Computed values

Ir3Zr5Y2 (space group Cmc2_1)
functional: r2SCAN
ΔEf: -0.7 eV atom⁻¹